{"compound": "TlInS", "space_group": "Cmcm", "system": "-2.4% biaxial strain in the (001) plane, other dimensions held", "method": "DFT (PBEsol)", "remark": "without LO-TO splitting", "highest zone-center phonon frequency [cm⁻¹]": 213}
{"compound": "Mg₃HgTe₄", "space_group": "Amm2", "system": "+1% uniaxial strain along [001]", "method": "DFT (r2SCAN)", "remark": "without LO-TO splitting", "highest zone-center phonon frequency [cm⁻¹]": 280}
{"compound": "GaAgHf", "space_group": "Amm2", "method": "hybrid DFT (HSE06)", "density of states within about 0.4 eV of the Fermi level [states/eV per atom]": 0.422, "highest zone-centre vibration of the computed cell [cm⁻¹]": 219.2}
{"compound": "PtSnTiS₆", "space_group": "R3", "system": "+2.4% biaxial strain in the (0001) plane", "method": "HSE06+D3(BJ)", "volume [Å³ per atom]": 20.0}
{"compound": "CaClI", "space_group": "P3m1", "method": "DFT (LDA)", "calculated smallest direct gap [eV]": 3.971}
{"compound": "Sb2O2Se", "space_group": "I4/mmm", "method": "CAM-B3LYP", "calculated band gap [eV]": 3.10}
{"compound": "2H delafossite AlAuO₂", "method": "DFT (PBEsol)", "volume [Å³ per atom]": 11.1}
{"compound": "CuO", "space_group": "P4₂/mmc", "method": "DFT (PBEsol)", "formation energy [eV per atom]": -0.62, "observed": "CuO (tenorite, C2/c): formation enthalpy = -157.3 kJ/mol (298 K)"}
{"compound": "CuAu₂PS₄", "space_group": "I4̄", "method": "DFT (LDA)", "formation energy [eV per atom]": -0.15}
{"compound": "PtIrNiMn", "space_group": "Pmmm", "system": "on the lattice of VNiIrPt", "method": "DFT (r2SCAN)", "remark": "without LO-TO splitting", "highest zone-center phonon frequency [cm⁻¹]": 252}
{"compound": "Hf₄CN₃", "space_group": "Cmmm", "method": "TPSS", "remark": "doubtful: it includes the strain energy of another functional's geometry", "formation energy [eV per atom]": -1.71}
{"compound": "Bi₂ZrSrO₈", "space_group": "C2/m", "method": "DFT (r2SCAN)", "remark": "without LO-TO splitting", "highest zone-center phonon frequency [cm⁻¹]": 713}
{"compound": "TaVMn", "space_group": "Imma", "method": "hybrid DFT (HSE06)", "formation energy [eV per atom]": 0.30}
{"compound": "Sn₃N₄", "space_group": "R3̄m", "method": "DFT (r2SCAN)", "mean electron effective mass [electron masses]": 0.07}
{"compound": "Tl₂HgCdCl₂", "space_group": "P4̄m2", "method": "DFT (r2SCAN)", "remark": "doubtful", "density of states within about 0.4 eV of the Fermi level [states/eV per atom]": 0.080}
{"compound": "Cd4SnTe5", "space_group": "Imm2", "method": "DFT (r2SCAN)", "hole mass (harmonic mean over directions) [m_e]": 2.643}
{"compound": "Cu2VTeS3", "space_group": "Cm", "method": "r²SCAN+D3(BJ)", "remark": "without LO-TO splitting", "highest zone-center phonon frequency [cm⁻¹]": 474}
{"compound": "L12 Ni₃Mn", "space_group": "Pm3̄m", "system": "+2% uniaxial strain along [110], other dimensions held", "method": "DFT (r2SCAN)", "calculated band gap [eV]": 0.00, "observed": "unstrained Ni3Mn (ordered fcc, Pm-3m): band gap = 0 eV (metallic, no gap)"}
{"compound": "GaSn₂SbS₅", "space_group": "R3m", "method": "vdW-DF-cx", "density of states within about 0.2 eV of the Fermi level [states/eV per atom]": 0.201}
{"compound": "NiRuTa₂", "space_group": "P4/mmm", "method": "BEEF-vdW", "volume [Å³ per atom]": 15.3}
{"compound": "Cd₆S₅Se", "space_group": "P31m", "method": "Stillinger-Weber (force field)", "shear modulus (Hill average) [GPa]": 39.73, "Young's modulus (Hill average) [GPa]": 97.57, "elastic constant C11 [GPa]": 114.8, "elastic constant C12 [GPa]": 34.44, "elastic constant C13 [GPa]": 30.04, "elastic constant C33 [GPa]": 119.2}
{"compound": "YCuGeS₄", "space_group": "I4̄", "method": "DFT (PBEsol)", "formation energy [eV per atom]": -0.89}
{"compound": "Al₂Mg₂Se₃Te₂", "space_group": "P3̄m1", "method": "PBEsol+D3(BJ)", "volume [Å³ per atom]": 25.1}
{"compound": "GeHfN₂O", "space_group": "Cm", "method": "DFT (r2SCAN)", "formation energy [eV per atom]": -1.33}